Computed values

Q: What does PBE+D3(BJ) give for an atomically thin sheet of orthorhombic MgSn3O4 (space group Amm2, no. 38) (1 layer)?
A: The enthalpy of formation is -1.46 eV per atom.

Task: estimate the rev-vdW-DF2 result for an atomically thin sheet of 2H-tantalum disulfide (1 layer).
Answer: enthalpy of formation -1.19 eV per atom

Q: What does PET-OMat-S (machine-learned potential) give for triclinic Li2Sb2SeS3 (space group P1, no. 1)?
A: The enthalpy of formation is -0.67 eV per atom.

Q: What does GGA-PBE give for trigonal TiSi2TaC4 (space group P3m1, no. 156)?
A: The enthalpy of formation is -0.09 eV per atom.

Task: estimate the LDA result for monoclinic Mg3Zn2O5 (space group C2/m, no. 12) (remark: doubtful: it includes the strain energy of another functional's geometry).
Answer: enthalpy of formation -2.60 eV per atom

Task: estimate the PBE+D3(BJ) result for monoclinic Bi2Sb2Se3TeS2 (space group Pm, no. 6).
Answer: enthalpy of formation -0.32 eV per atom

Q: What does r²SCAN give for rhombohedral BeGePAs (space group R3m, no. 160) (remark: doubtful: it includes the strain energy of another functional's geometry)?
A: The enthalpy of formation is -0.21 eV per atom.

Q: What does LDA give for tetragonal zinc indium selenide (ZnIn2Se4) (space group I-4, no. 82)?
A: The enthalpy of formation is -0.57 eV per atom.

Q: What does MACE-MPA-0 (machine-learned potential) give for SrCa3Mg8 (space group P3m1)?
A: The enthalpy of formation is -0.11 eV per atom.

Q: What does GGA-PBE give for alpha-quartz silica (space group P3_221, no. 154)?
A: The enthalpy of formation is -2.80 eV per atom.
Experiment gives it a formation enthalpy of -910.9 kJ/mol (low quartz (α-quartz), 298 K).

Q: What does rev-vdW-DF2 give for cubic Zn4TeSe3 (space group P-43m, no. 215) (remark: doubtful: it includes the strain energy of another functional's geometry)?
A: The enthalpy of formation is -0.60 eV per atom.

Task: estimate the GGA-PBE result for hexagonal Tl3Cl2I (space group P-6m2, no. 187).
Answer: enthalpy of formation -0.92 eV per atom

Task: estimate the PET-MAD-S 1.6 (machine-learned potential) result for an atomically thin sheet of In5GaSe6.
Answer: enthalpy of formation -0.66 eV per atom

Q: What does GGA-PBEsol give for monoclinic Cd5HgSe3Te3 (space group Cm, no. 8)?
A: The enthalpy of formation is -0.41 eV per atom.

Task: estimate the PET-MAD-S 1.6+D3(BJ) (machine-learned potential) result for α-potassium bifluoride (space group I4/mcm, no. 140).
Answer: enthalpy of formation -2.48 eV per atom
Experimentally, it has a formation enthalpy of -920 kJ/mol (298 K).

Task: estimate the PBE+D3(BJ) result for an atomically thin sheet of rhombohedral ScSbSe2Te (space group R3m, no. 160) (1 layer).
Answer: enthalpy of formation -0.78 eV per atom